Simulation summary

[PBE0@PBE] SiCO4(010) (Cc), 3.9 Å film: electron affinity = 1.29 eV
[PBE+D3] InTe (P-6m2), sheet, 1 layer: electron affinity = 3.79 eV
[PBEsol] cubic K3Sb(110) (Fm-3m), 11.9 Å film: electron affinity = 2.27 eV; vs experiment: K3Sb (cubic, Fm-3m): electron affinity = 0.9 eV (p-type)
[HSEsol] InSb, slab cut parallel to the (10-10) plane, about 12 Å thick: electron affinity = 3.81 eV
[HSE06] tetragonal SiS2(110), 11.4 Å film: electron affinity = 3.99 eV
[vdW-DF] α-cristobalite GeO2(001), 9.0 Å film: electron affinity = 5.70 eV
[rev-vdW-DF2] orthorhombic MgSiN2(010), 12.9 Å film: electron affinity = 2.77 eV
[HSE03] Sn3TiS7Se, free-standing 2D crystal: electron affinity = 5.79 eV
[HSE06] LiSbTe2(100) (P-421m), 14.6 Å film: electron affinity = 4.29 eV
[PBE+D3(BJ)] BiSbTe3 (R3m), sheet, 2 layers (remark: doubtful): electron affinity = 4.30 eV
[LDA] NbAlN2Br2 (Pm), free-standing 2D crystal, 1 layer (remark: doubtful): electron affinity = 4.79 eV
[r2SCAN] gamma-GaSe (R3m), free-standing 2D crystal, 2 layers: electron affinity = 3.83 eV; vs experiment: GaSe (phase not stated): electron affinity = 3.35 eV
[HSE06] In6TeSe2S3 (Cm), free-standing 2D crystal, 1 layer (remark: doubtful): electron affinity = 4.27 eV
[PBE+D3(BJ)] Mo3WS4Se4 (R3m), sheet, 1 layer (remark: doubtful): electron affinity = 3.57 eV
[PBEsol+D3(BJ)] In6TeSSe4 (Cm), free-standing 2D crystal, 2 layers (remark: doubtful): electron affinity = 4.26 eV
[PBE0@PBE] CdZnSSe (R3m), (11-20) surface, 4.1 Å film: electron affinity = 3.02 eV
[PBEsol] SiO2, slab cut parallel to the (110) plane, about 12 Å thick, with Se for the outermost O: electron affinity = 3.88 eV
[HSE06@PBE] ZrSSe (P3m1), free-standing 2D crystal, 2 layers (remark: doubtful): electron affinity = 4.82 eV
[r2SCAN] SnSi4C3Ge2(11-20) (R3m), 3.5 Å film: electron affinity = 4.07 eV
[PBE] CuCaP(11-20) (P63/mmc), 6.1 Å film: electron affinity = 3.64 eV
[r2SCAN] Ga2AlAs3(11-20) (P3m1), 6.0 Å film: electron affinity = 4.83 eV
[PBE] AlInO3(100) (C2/m), 6.3 Å film: electron affinity = 4.09 eV
[PBEsol] chalcopyrite GaCuTe2(110) (I-42d), 8.5 Å film: electron affinity = 3.92 eV
[r2SCAN] Zn5SeTe4(11-20) (R3m), 4.2 Å film: electron affinity = 2.81 eV
[PBEsol] Zn2SSe (P3m1), (11-20) surface, 5.8 Å film: electron affinity = 3.52 eV
[PBE] PAsO4, F_O (site 1 of 3) in a sheet, 1 in 16 (remark: doubtful): electron affinity = 4.37 eV
[HSE06@PBE] 6R-PbI2 (R-3m), sheet, 1 layer: electron affinity = 3.53 eV
[r2SCAN] Al2O3(11-20) (R3m), 9.0 Å film: electron affinity = 2.83 eV; vs experiment: Al2O3 (phase not stated): electron affinity = 1.92 eV
[r2SCAN] HgKAs(11-20) (P63/mmc), 4.5 Å film: electron affinity = 1.46 eV
[r²SCAN+rVV10] AlBN2(11-20) (P3m1), 7.1 Å film: electron affinity = 2.26 eV
[PBEsol] PdSeS(010) (Pca21), 5.9 Å film: electron affinity = 4.46 eV
[SCAN] zinc blende BP(110) (F-43m), 9.6 Å film: electron affinity = 5.06 eV